According to GGA-PBEsol, substitutional Cl on the O site complexed with an O monovacancy in rutile germanium dioxide (P4₂/mnm) (in the energetically most favorable arrangement on its migration route) (remark: the pair may not be bound; a rival form or path lies close; not checked against measurements) has a lowest principal value of the elastic dipole (positive if it expands the crystal) (charge +3, Fermi level at the valence band top) of 18.8 eV, a middle principal value of the elastic dipole (positive if it expands the crystal) (charge +3, Fermi level at the valence band top) of 23.9 eV and a highest principal value of the elastic dipole (positive if it expands the crystal) (charge +3, Fermi level at the valence band top) of 25.7 eV. According to binary-encounter-Bethe (BEB) theory on Hartree-Fock orbitals with an ωB97M-V threshold, gaseous SnH3(NCO) (name: trihydrido(isocyanato)tin) (remark: this method missed its lab check) has a peak total electron-impact ionization cross section of 8.67 Å². At the r2SCAN+rVV10 level, a surface Ta atom (bonded to 6 O; 3.8 Å below the adsorbate-free surface's top heavy atom) beside intact adsorbed HfCl4 on non-crystalline Ta₂O₅ carrying 4.7 OH per nm² of surface (coverage 0.79 × 10¹⁴ cm⁻²) (remark: one small patch, and a learned potential made the glass; the surface is metastable, as it has a lower form) shows a shortest bond length Ta-O of 1.86 Å and a longest bond length Ta-O of 2.41 Å. According to r2SCAN+rVV10, a bilayer of GaSe-type GaInS2 (S-In-Ga-S from the bottom) on GaSe-type GaInS2 (S-Ga-In-S from the bottom) with its upper layer shifted 5/6 of the cell's long diagonal from AbbA AccA stacking (sites lettered from the bottom, anions in capitals, AbbA BaaB is at 1/3) (remark: not checked against measurements) has an energy relative to AbbA BaaB stacking of 45.29 meV per unit cell and an interlayer spacing between the facing atomic planes of 3.447 Å. At the r2SCAN+rVV10 level, the reaction Bi (adatom) + P (top layer) → Bi (top layer) + P (adatom) (incorporation of an adatom) on clean GaP(110) (1.25 nm² cell) (remark: not checked against measurements) shows an incorporation energy (negative if favourable) of 0.90 eV. According to LAK on r2SCAN geometries, an O atom (bonded to 3 Ga; 2.90 Å from the defect) at an O vacancy (charge 0; the missing O was bonded to 3 Ga; nearest metals Ga at 1.5 Å, Ga at 1.7 Å, Ga at 2.5 Å, Ga at 3.3 Å and Ga at 3.5 Å) in a-InGaZnO (In:Ga:Zn = 1:4:1) (remark: such values missed their lab check; a learned potential made the glass) has a quadrupole coupling C_Q of ¹⁷O of 4.25 MHz. According to rev-vdW-DF2, the CH₃ adsorbate on molybdenum (321) with ethylbenzene preadsorbed at an areal density of 1.2 nm⁻² (1.67 nm² cell, PhEt: ethylbenzene) has a net Bader charge on the adsorbate of -0.50 e, a work function change on adsorption of -0.06 eV and a highest harmonic wavenumber of the adsorbate of 2966 cm-1. At the HSE06 ΔSCF on r2SCAN+rVV10 geometries level, an F atom (in C5HF6O2; bonded to C, and to Ga of the surface) of reacted hexafluoroacetylacetone (enol) (split into C5HF6O2 (on Ga and N) and H (on N)) on bare, unpassivated (101̄0) GaN (coverage 1.01 × 10¹⁴ cm⁻²) (remark: not checked against measurements; other products may be lower) shows a core-level F 1s binding-energy shift (relative to F bonded to C in gaseous Hhfac, a mean over 3 such atoms) of -2.03 eV. According to LAK on r2SCAN geometries, an O atom (neighbours Zn at 1.84 Å (which has 3 O), Ga at 1.94 Å (5 O), In at 2.19 Å (6 O); 2.63 Å from the defect) at interstitial H (charge -1; as H on metal; nearest metals Zn at 1.8 Å, In at 2.0 Å, Zn at 2.0 Å, Ga at 3.1 Å and Zn at 3.6 Å) in amorphous In-Ga-Zn oxide (In:Ga:Zn = 1:3:2) (remark: such values missed their lab check; a learned potential made the glass; usually not the lowest form at this charge; includes a lasting rearrangement of the glass; the sign means little, as η is near 1) has a quadrupole coupling C_Q of ¹⁷O of -3.89 MHz and a field-gradient asymmetry η of 0.87. According to LC-ωPBE-D3(BJ)/SMD//B3LYP-D4, Si–O bond cleavage in Si(OH)₂F-OSi(OH)₃ (a cluster model of SiO₂) by H₃PO₄ in aqueous solution (2 additional explicit water molecules, 1 M etchant, associative mechanism) (remark: this method missed its lab check) has a Gibbs energy barrier at 25 °C (largest rise from the reactants or any minimum reached first) of 47.7 kJ/mol and a log10 of the Eyring rate per bond in s⁻¹ (25 °C, 1 mol/L of etchant) of 4.4. At the r2SCAN meta-GGA level, cleavage through a sheet of Si on N sites in the (100) plane of TiN (Fm-3m) (2.79 Si per nm² or 1 per 4 primitive cells of the plane, neutral cell, cut between atomic planes 2.12 Å apart, with Ti and N outermost on both sides) shows a traction (at a rigid opening of 0.25 Å) of 24.2 GPa, a traction (at a rigid opening of 0.38 Å) of 26.3 GPa, a traction (at a rigid opening of 0.45 Å) of 26.0 GPa, a traction (at a rigid opening of 0.65 Å) of 22.0 GPa, a traction (at a rigid opening of 0.9 Å) of 15.5 GPa and a traction (at a rigid opening of 1.4 Å) of 6.84 GPa. According to PBEsol on r2SCAN geometries, interstitial Ga in amorphous La₂Si₂O₇ (+3 charge state, Fermi level at the middle of the gap, averaged over supercells using the most stable site in each) (remark: not checked against measurements; a learned potential made the glass) has a solution energy (against bulk Ga) of -0.42 eV and a solution energy (against a free Ga atom) of -3.49 eV. At the ωB97M-V//r2SCAN+rVV10 level, the reaction Sc* + F* + CH3SH(g) → Sc(SCH3)* + HF(g) at a top Sc atom (originally bonded to 5 F) on ScF₃(100), fivefold site (surface unit cell of 1.62 nm²) (remark: not checked against measurements; includes a rearrangement of the surface) shows a reaction energy of the ligand's uptake of 0.54 eV. According to rev-vdW-DF2//r2SCAN+rVV10, the reaction Cl(g) → Cl(surface) on initially bare Rh(100), after adsorbing 0.9 Cl per nm² (1.15 nm² cell) (remark: r2SCAN+rVV10 missed its lab check) has a mean reaction energy (from zero up to this coverage) of -3.82 eV. At the r2SCAN meta-GGA level, an O atom (bonded to 3 In and 1 Zn; 2.98 Å from the defect) at interstitial H (charge -1; as a hydroxyl; nearest metals Zn at 2.4 Å, In at 2.6 Å, In at 2.9 Å, In at 3.0 Å and In at 3.0 Å) in amorphous In-Zn oxide (In:Zn = 5:1) (remark: such values missed their lab check; a learned potential made the glass; the structure isn't a minimum in HSE06; it may ionize in a larger cell; metals trap two of the electrons, and in HSE06 such forms are almost never as stable as charge +1; includes a lasting rearrangement of the glass) shows a quadrupole coupling C_Q of ¹⁷O of 2.50 MHz and a field-gradient asymmetry η of 0.43. At the r2SCAN+rVV10//rev-vdW-DF2 level, SiCl₄ on CH₃CH(CH₃)O-covered C54 TiSi₂(111) (Si-terminated, initially 3.7 CH₃CH(CH₃)O/nm²) (1.36 nm² surface supercell) (remark: the same calculation in rev-vdW-DF2 missed its lab check on clean surfaces; the surface itself rearranges) shows an adsorption energy (negative if bound) of -0.48 eV and a change in adsorption energy from the clean surface (positive if weaker) of -0.09 eV. According to HSE06 hybrid DFT, a near-interface In vacancy at Al₂O₃ on cation-terminated In₀.₅Ga₀.₅As(001) (9.3 Å into the In0.5Ga0.5As from interface 2, the lower cation-terminated (001) face of In0.5Ga0.5As against Al2O3, at a site bonded to 4 As) (remark: one site in one model; the defect moves or rebonds away from this site; this method missed its lab check) has an isotropic Ga-69 hyperfine coupling of the atom with the most spin (charge state 0) of 1327.8 MHz. According to CCSD(T)//ωB97X-D3(BJ), the gas-phase dissociative electron attachment e⁻ + CrO2H(OiPr) → CrO2H + OiPr⁻ (remark: not checked against measurements; some of this molecule's thresholds have a large triples correction) has a thermochemical threshold energy at 0 K of 2.38 eV. According to rev-vdW-DF2, an ordered monolayer of the phosphonic acid C8H19O3P (R-PO(OH)2 → RPO3H* + H*, R = octyl, H* on a surface anion) on pristine m-ZrO₂(001) (2.48 molecules per square nanometre, with 2 in the computational cell) (remark: not checked against measurements; the surface may rebuild to a lower form; protons moved, so the layer isn't quite the equation's product; includes a rearrangement of the surface) has a reaction energy per molecule (from the uncoated surface and the gas, negative if favourable) of -4.06 eV and a reaction energy per area (from the uncoated surface and the gas, negative if favourable) of -10.1 eV/nm². At the HSE06 hybrid DFT level, the O self-interstitial complexed with the O self-interstitial in cubic yttrium oxide (Ia3̄) (charge -1, spin 1/2, about C1 symmetry, nucleus: O with 1 O at 1.46 Å and 3 Y at 2.21 to 2.39 Å, part of the defect, 5.63 Å from the atom with the most spin) (remark: this charge is never the stable one) shows a principal ¹⁷O hyperfine value (smallest in size) of 0.09 MHz, a principal ¹⁷O hyperfine value (middle in size) of 0.18 MHz, a principal ¹⁷O hyperfine value (largest in size) of -0.35 MHz and a core-polarization part of the isotropic ¹⁷O hyperfine coupling of 0.06 MHz. At the HSE06-D3(BJ)//r2SCAN+rVV10 level, the etch step (*O)Si(OH)3 + H2O(g) → *OH + Si(OH)4(g) (H2O breaking the last Si-O back bond; once the site has reacted with 2 H2O) on amorphous SiO₂ with 1.4 × 10¹⁴ free OH groups/cm² (Si site with initial Si-O bond lengths of 1.62, 1.63, 1.63 and 1.64 Å, cleavage of the 1.64 Å bond, 1.45 nm² surface cell) (remark: not checked against measurements; one patch of a glass that a learned potential made; one site of one small amorphous model; the surface is metastable, as it has a lower form) shows an adsorption energy before reaction (negative if bound) of -1.25 eV, a reaction energy (from the separated reactants to the separated products) of 0.86 eV, a reaction energy (from the separated reactants to the separated products, at the best site found) of 0.80 eV, a reaction energy (from the separated reactants to the adsorbed products, before desorption) of -0.29 eV and a desorption energy of the gaseous product of 1.15 eV. According to ωB97M-V//ωB97X-D3(BJ), the reactant complex of the gas-phase protolysis MoF5 + H2O2 → Mo(OOH)F4 + HF (doublet) (remark: not checked against measurements) has an enthalpy at 298 K relative to the separated reactants of -80.6 kJ/mol. According to rev-vdW-DF2, the HfH(NH₂)F* fragmentation step giving HfHF* + NH₂* on a HfN(100) slab with an Hf/N mixed termination has a Hf-N distance in the transition state (breaking bond) of 3.17 Å, a magnitude of the transition state's imaginary frequency (rigid slab) of 189 cm-1, a net Bader charge on the adsorbate in the transition state of -0.88 e and a zero-point correction to the forward barrier of -0.02 eV. At the r2SCAN+rVV10 level, EtOH adsorbed on AlN(0001), with three F for every four top Al atoms (molecular adsorption, coverage 1.00 nm⁻²) (remark: the slab has an unscreened polarization field; a bond of the surface opens) shows a deformation energy of the surface of 0.45 eV, a deformation energy of the adsorbate of 0.11 eV, an interaction energy of the deformed adsorbate and surface of -3.18 eV and a nonlocal dispersion term of the adsorption energy of -0.23 eV. At the transition-state theory on r2SCAN+rVV10 with PBEsol's prefactor level, a single Cu adatom on Ta(110) with Mn in a quarter of its top layer (remark: not checked against measurements; the clean slab's structure differs between functionals; the added element's arrangement is assumed) shows a rate per path of hopping in the easiest direction (25 °C) of 2000 s⁻¹, a rate per path of hopping in the easiest direction (100 °C) of 130000 s⁻¹, a rate per path of hopping in the easiest direction (250 °C) of 1.5e+07 s⁻¹ and a rate per path of hopping in the easiest direction (400 °C) of 2.2e+08 s⁻¹. According to r2SCAN on HSE06 geometries, substitutional Nb on the Hf site complexed with substitutional Si on the Hf site in monoclinic hafnium oxide (P2₁/c) (charge -1, spin 1, about C1 symmetry, nucleus: O with 2 Hf at 2.01 to 2.07 Å and 1 Nb at 2.15 Å, 2.15 Å from the atom with the most spin) (remark: in a test radical the isotropic part was over 25% off the all-electron value) has an isotropic ¹⁷O hyperfine coupling a of -1.65 MHz and an axial ¹⁷O hyperfine coupling b (A∥ = a + 2b) of -1.84 MHz. At the LC-ωPBE-D3(BJ)/SMD//B3LYP-D4 level, the aqueous-phase process H₃PO₄ + Ge(OH)(SiH₃)₃ → H₂O + P(O)(OH)₂(OGe(SiH₃)₃) (un-ionized molecules at 1 M in pure water, without explicit solvation) (remark: checked against only a few measurements) shows a Gibbs energy of reaction at 25 °C of -20.0 kJ/mol. At the HSE06 ΔSCF on r2SCAN geometries level, a Zn atom (neighbours O at 1.95, 1.96, 2.01 and 2.07 Å; nearest metal Zn at 2.89 Å) in amorphous oxide of In and Zn in the atomic ratio 2:1 (melt-quench model no. 4, without defects) (remark: not checked against measurements; a learned potential made the glass) shows a core-level Zn 2p binding-energy shift (relative to its element's mean in the defect-free film) of -0.09 eV. According to r2SCAN meta-GGA, a Ga atom (bonded to 4 O; 2.66 Å from the defect) (the lower in shift of 2 such) at an O vacancy with two H 2.7 and 4.2 Å away (charge +2; as one H on metal and a hydroxyl; the missing O was bonded to 3 Ga; the metals nearest to the vacant site are Ga at 2.0 Å, Ga at 2.1 Å, Ga at 2.4 Å, Ga at 2.8 Å and Ga at 3.4 Å) in amorphous oxide of Ga and Zn in the atomic ratio 5:1 (remark: not checked against measurements; a learned potential made the glass; without the cell's charged background, about 0.2 eV higher per unit of positive charge; with the core hole its sign may differ) has an initial-state Ga 1s binding-energy shift (relative to its element's mean in the defect-free film) of 0.15 eV and an initial-state Ga 1s binding-energy shift (relative to the same atom without the defect) of 0.29 eV. At the ωB97M-V/SMD//B3LYP-D4 level, the first transition state in the aqueous oxidation of the Si-C bond of Si(OH)2F-CH2SiH3 (a cluster model of SiC or SiCO) by peracetic acid (3 further explicit waters, etchant at 1 mol/L, multistep oxidation; at this point: Si-O forms and H transfer) shows a Si-C Wiberg bond order (bond to the leaving group) of 0.76, an intrinsic atomic orbital charge on the central Si of 1.84 e, an intrinsic atomic orbital charge on the leaving C of -1.13 e and a Si-O Wiberg bond order (forming bond) of 0.26. At the HSE06 on r2SCAN geometries level, BP (F-43m) with C replacing 1.56% of the P atoms (6.7×10²⁰ cm⁻³) (periodic charge-neutral doping, pristine r2SCAN lattice constants, SOC not included) (remark: this method missed its lab check) shows a calculated change in the band gap on doping (between the host-like band edges) of -0.041 eV. According to rev-vdW-DF2, the reaction CoF2* → CoF* + F* on Co/Si-terminated CoSi2(110) (remark: this method missed its lab check) has an activation barrier from the adsorbed reactant of 0.49 eV.